Simulation summary

NbWB (space group Cmcm)
functional: r²SCAN-L
density of states within about 0.2 eV of the Fermi level: 0.320 states/eV per atom

BaAuGa2 (space group R-3m), (11-20) surface, 8.8 Å film
functional: GGA-PBEsol
density of states within about 0.2 eV of the Fermi level: 0.534 states/eV per atom

Zr$_{8}$Cu (space group I4/mmm), (001) face, slab thickness = 8.4 Å
functional: vdW-DF3-opt2
density of states within about 0.2 eV of the Fermi level: 1.207 states/eV per atom

Ti4GeSi (space group P4/mcc), (101) surface, 7.7 Å film
functional: GGA-PBEsol
density of states within about 0.2 eV of the Fermi level: 0.958 states/eV per atom

CoO2 (space group R-3m), sheet, 1 layer
functional: LDA
density of states within about 0.2 eV of the Fermi level: 0.822 states/eV per atom
spin polarisation near the Fermi level: -54.61 %
largest spin moment on one atom: 0.731 μB

TaNbVW, (110) film, about 11 Å thick
functional: SCAN+rVV10
density of states within about 0.2 eV of the Fermi level: 1.169 states/eV per atom

BaNi2Si (space group P63/mmc), (11-20) surface, 10.0 Å film
functional: r²SCAN
remark: doubtful
density of states within about 0.2 eV of the Fermi level: 0.703 states/eV per atom

YNiAu (space group P21/c), (001) surface, 13.7 Å film
functional: HSE06
density of states within about 0.2 eV of the Fermi level: 0.480 states/eV per atom

La$_{2}$PdGa (space group P4/mmm)
functional: r²SCAN
remark: doubtful
density of states within about 0.2 eV of the Fermi level: 0.573 states/eV per atom

LaRhCuZn (space group R3m), (11-20) face, slab thickness = 8.5 Å
functional: r²SCAN+SOC
density of states within about 0.2 eV of the Fermi level: 0.567 states/eV per atom

Ti5MnIr6 (space group P2/m), (001) surface, 6.6 Å film
functional: HSE06
remark: not the ground state
density of states within about 0.2 eV of the Fermi level: 0.499 states/eV per atom
spin polarisation near the Fermi level: 26.30 %
largest spin moment on one atom: 3.985 μB

Ti$_{4}$VGe$_{3}$ (space group I4/mcm), (101) face, slab thickness = 4.4 Å
functional: HSE06
density of states within about 0.2 eV of the Fermi level: 0.693 states/eV per atom

WOF$_{3}$ (space group Cmcm)
functional: vdW-DF2
density of states within about 0.2 eV of the Fermi level: 0.825 states/eV per atom

MgPdGa (space group Pnma), (100) surface, 11.6 Å film
functional: MGGAC
density of states within about 0.2 eV of the Fermi level: 0.390 states/eV per atom

Ti$_{4}$GaSn (space group P-6m2)
functional: TM
density of states within about 0.2 eV of the Fermi level: 0.986 states/eV per atom

CoAl2Si2 (space group C2/m)
functional: vdW-DF3-opt1
density of states within about 0.2 eV of the Fermi level: 0.290 states/eV per atom

WSi3C4 (space group Cm), (010) surface, 7.7 Å film
functional: r²SCAN
density of states within about 0.2 eV of the Fermi level: 0.240 states/eV per atom

Zr$_{8}$Sn (space group I4/mmm), (110) face, slab thickness = 13.6 Å
functional: HSE06
density of states within about 0.2 eV of the Fermi level: 1.272 states/eV per atom

Mg$_{2}$Pd$_{3}$Sb (space group P-3m1)
functional: r²SCAN
density of states within about 0.2 eV of the Fermi level: 0.337 states/eV per atom

Ta$_{8}$Pt (space group I4/mmm), (100) face, slab thickness = 19.2 Å
functional: GGA-PBEsol
density of states within about 0.2 eV of the Fermi level: 0.866 states/eV per atom

SrAu$_{2}$Zn$_{2}$ (space group I4/mmm)
functional: HSE06
density of states within about 0.2 eV of the Fermi level: 0.366 states/eV per atom

AuAg2Sn (space group I-4m2), (100) surface, 8.6 Å film
functional: HISS
density of states within about 0.2 eV of the Fermi level: 0.307 states/eV per atom

TaWMo (space group Fmm2), (100) face, slab thickness = 4.8 Å
functional: r²SCAN
density of states within about 0.2 eV of the Fermi level: 1.262 states/eV per atom

TiTaZnC, (11-20) film, about 9 Å thick (on the ordered crystal's own axes)
functional: BLYP
density of states within about 0.2 eV of the Fermi level: 0.637 states/eV per atom